First-principles data

With r2SCAN on HSE06 geometries, we obtain for Co on C's site in C (Fd-3m) (charge -2, spin 3/2, about Td symmetry, nucleus: C with 3 C at 1.49 Å and 1 Co at 1.78 Å, 1.78 Å from the atom with the most spin, mean of 4 alike) (remark: in a test radical the isotropic part was over 25% off the all-electron value) a ¹³C Fermi contact term a of -0.67 MHz and a dipolar ¹³C hyperfine coupling constant T (A∥ = a<sub>iso</sub> + 2T) of 6.81 MHz.
Calculations on a phosphorus substitutional on silicon paired with the fluorine interstitial in 4H-CSi (4H polytype, charge +1, spin 1/2, on the quasi-cubic site of Si, about C1 symmetry, nucleus: C with 1 P at 1.77 Å, 2 Si at 1.83 to 1.90 Å and 1 F at 2.02 Å, with the most spin) with DD-PBE0 on HSE06 geometries (remark: this charge is never the stable one) yield a ¹³C Fermi contact term a of 75.5 MHz, a dipolar ¹³C hyperfine coupling constant T (A∥ = a<sub>iso</sub> + 2T) of 65.2 MHz and a local spin population from Voronoi analysis of 0.659 electrons.
Calculations on Al on Zr's site next to C on O's site in monoclinic ZrO2 (P21/c) (charge 0, spin 1/2, on the O site with 3 Zr at a mean 2.09 Å, about C1 symmetry, nucleus: C with 1 O at 1.45 Å, 1 Al at 1.95 Å and 2 Zr at 2.22 to 2.78 Å, part of the defect and with the most spin) with hybrid DFT (HSE06) (remark: this charge is never the stable one) yield a ¹³C Fermi contact term a of 83.9 MHz, a dipolar ¹³C hyperfine coupling constant T (A∥ = a<sub>iso</sub> + 2T) of 65.6 MHz, a local spin population from Voronoi analysis of 0.726 electrons, a N<sub>s</sub>↑ − N<sub>s</sub>↓ in the atom's PAW sphere of 0.024 electrons and a p-orbital spin population in the atom's PAW sphere of 0.358 electrons.